First-principles data

## α-cristobalite SiO₂(101) with a single-silanol density of 4.9 nm⁻², reaction O-Al(OiPr)2* + H2O → O-Al(OH)(OiPr)* + iPrOH (co-reactant's ligand exchange; following O-H* + Al(OiPr)3 → O-Al(OiPr)2* + iPrOH; the grafted Al is bonded to one O and one OH of the surface), A_cell = 1.63 nm²
transition-state theory on HSE06-D3(BJ)//r²SCAN+rVV10 results
remark: r2SCAN+rVV10 missed its lab check on barriers; the products lie above the transition state
log10 k for the surface reaction of the adsorbed reactant (k in s⁻¹, 100 °C): 9.7
log10 k for the surface reaction of the adsorbed reactant (k in s⁻¹, 200 °C): 10.3
log10 k for the surface reaction of the adsorbed reactant (k in s⁻¹, 300 °C): 10.7
log10 k for the surface reaction of the adsorbed reactant (k in s⁻¹, 400 °C): 11.0